Compound & Symmetry & System & experiment & Functional & Remark & Result \\
\hline
CaMgIn$_{2}$ & Fm$\bar{3}$m & - & - & r²SCAN & - & unit-cell parameter a 7.391 angstrom; theoretical density 4.837 g/cc; ⟨d$_{NN}$⟩ 3.200 angstrom \\
Nb$_{2}$CrMn & Fm$\bar{3}$m & - & - & r²SCAN-L & - & theoretical band gap 0.00 eV \\
Hf2Sn3S10 & P-3m1 & - & - & MACE-MPA-0+D3(BJ) (machine-learned potential) & without LO-TO splitting & top zone-centre optical mode 351 cm-1 \\
LiTlZrF$_{6}$ & P312 & +3% biaxial strain parallel to (0001), zero out-of-plane strain & - & r²SCAN & without LO-TO splitting & top zone-centre optical mode 564 cm-1 \\
3R-molybdenum diselenide & - & ε_[11$\bar{2}$0] = -3%, uniaxial & unstrained MoSe2 (2H, P63/mmc): smallest direct gap 1.69 eV (single crystal, 77 K, A exciton series limit, E perpendicular to c, exciton absorption series) & M11 & - & theoretical minimum vertical band gap 6.238 eV \\
TiPtZnIn & F$\bar{4}$3m & fixed TiNiZnIn cell & - & HSE06 & without LO-TO splitting & top zone-centre optical mode 235 cm-1 \\
Hg$_{3}$Zn$_{5}$S$_{5}$Se$_{3}$ & P3m1 & +2.4% biaxial strain parallel to (0001), zero out-of-plane strain & - & Stillinger-Weber (force field) & - & lowest optical phonon frequency at Γ (imaginary shown as negative) 19.34 cm-1 \\
TiSnO & P3m1 & - & - & RPA@r²SCAN & doubtful: it includes the strain energy of another functional's geometry & formation energy per atom -1.50 eV per atom \\
PbSi$_{8}$C & R3m & - & - & HSE06 & - & theoretical band gap 0.00 eV \\
ScSe & P63/mmc & - & - & r²SCAN & - & resistivity ρ at 300 K 65.0 μΩ·cm \\
TlCdFBr$_{2}$ & P2$_{1}$/m & +0.5% isotropic strain within the (001) plane & - & rVV10 & - & volume per atom 27.3 Å3/atom \\
ZrV2C2 & R-3m & - & - & PBEsol & - & DOS within ~0.2 eV of E$_{F}$ 0.434 states/eV per atom; Hill shear modulus 110.4 GPa; aggregate Young's modulus Y (VRH) 283.2 GPa; c$_{11}$ 403.7 GPa; c$_{12}$ 112.0 GPa; c$_{13}$ 129.6 GPa \\
CaCdO$_{2}$ & P4/mmm & - & - & AFQMC & - & E$_{coh}$ per atom 4.371 eV per atom \\
ordered InAs$_{0.8}$Sb$_{0.2}$ & R3m & P = 1 GPa & - & GFN1-xTB (tight binding) & - & volume per atom 28.8 Å3/atom \\
ordered AlAs$_{0.8}$Sb$_{0.2}$ & R3m & - & - & GFN1-xTB (tight binding) & - & volume per atom 22.4 Å3/atom \\
BeCu$_{2}$SnTe$_{4}$ & I$\bar{4}$ & - & - & SCAN+rVV10 & - & volume per atom 26.4 Å3/atom \\